First-principles data

Zn6La2Ge3(10-10) surface in P-62m, 19.7 Å thick by HSEsol → work function 3.2 eV
Cu4IrNb in F-43m, neutral Cu_Ir, calculated in a cell of 24 atoms by WC → density of states within about 0.4 eV of the Fermi level 0.446 states/eV per atom
Al4AgCo2Ir(11-20) surface in R-3m, 8.4 Å thick by HSE06 → density of states within about 0.2 eV of the Fermi level 0.324 states/eV per atom
SnW2S4Se2 in P1, Cl_S (site 4 of 4), site fraction 1/16 by rVV10 → substitution energy -0.4 eV
anti-ThCr2Si2-type BiGd2O2 by r2SCAN → density of states within about 0.4 eV of the Fermi level 0.126 states/eV per atom, spin polarisation near the Fermi level -3.54 %, largest spin moment on one atom 6.913 μB
Lu3ScGe4 in Cm by PBEsol → volume 20 Å³/atom
CaN6 in Fddd by PET-OMAD-S (machine-learned potential) → volume 13 Å³/atom
Mn2ZnGa in P4/mmm, Al substituting for Ga, 1 in 8 by BEEF-vdW (remark: doubtful: it includes the strain energy of another functional's geometry) → substitution energy -0.2 eV
Ni3Fe2Mn2 in R3m by PBEsol → formation energy 0.0 eV/atom
NiPt6Fe2 in Fmmm by r2SCAN → net magnetic moment 1.1 μB/atom
Al4InIrNd in P4/mmm by PBEsol → density of states within about 0.4 eV of the Fermi level 0.994 states/eV per atom, spin polarisation near the Fermi level 70.73 %, largest spin moment on one atom 2.990 μB
Ca2Zn2S3O in Pmm2 by r2SCAN+rVV10 → mean electron effective mass 0.31 m_e
NiPd3Co2 in P3m1 by EAM (force field) → lowest optical phonon at the zone centre (negative if imaginary) 50.06 cm⁻¹
InBi2S4I(010) surface in C2/m, 3.9 Å thick by LDA → electron affinity 4.3 eV
AlGa5As4Sb2 in Pmm2, P_Sb (next to 2 Al and 2 Ga), P doping level: 12.5% by DD-RSH-CAM (remark: doubtful: the k-mesh, or the interpolation on it, may be too coarse) → calculated widest gap near the Fermi level 1.031 eV, calculated gap between filled and empty levels 1.031 eV
ZrSSe in Pm, Nb substituting for Zr (next to 4 S and 2 Se), 1 in 8 by rev-vdW-DF2 (remark: doubtful: it includes the strain energy of another functional's geometry) → substitution energy 2.1 eV
InTi5 in P-62m by r2SCAN+SOC → density of states within about 0.4 eV of the Fermi level 1.038 states/eV per atom
4Hb-TaSe2 in P63/mmc, V substituting for Ta (site 2 of 2), 25% V by optB86b-vdW (remark: doubtful) → spin polarisation near the Fermi level -9.80 %, net spin moment of the cell 0.737 μB
MoW3S8 in Pm, nanosheet, 2 layers thick by r2SCAN+D3(BJ) → cleavage energy 0.5 J/m2
ZrHf2Mg(110) surface in P4mm, 6.6 Å thick by PBEsol → density of states within about 0.2 eV of the Fermi level 1.265 states/eV per atom
Tl5Te2Br in I4/mcm, neutral Tl vacancy (12-fold site), 32-atom cell, from the pure elements by HSE06 (remark: doubtful: it includes the strain energy of another functional's geometry) → formation energy 1.1 eV
Ni8PtY3 in Cm, neutral Vac_Y (next to 12 Ni, 1 Pt and 3 Y), calculated in a cell of 36 atoms by r2SCAN → density of states within about 0.4 eV of the Fermi level 1.069 states/eV per atom
Ag2La2O5 in C2/m by HSE06 → density of states within about 0.4 eV of the Fermi level 0.177 states/eV per atom
TiHf2NbO8 in Pmm2, Zr substituting for Hf (site 2 of 2), 1 in 4 by PBEsol → lattice constant a 3.891 Å, lattice constant b 3.994 Å, lattice constant c 9.910 Å, mean distance from the doped site to its 6 nearest neighbours 2.092 Å, change in volume per atom 0.252 %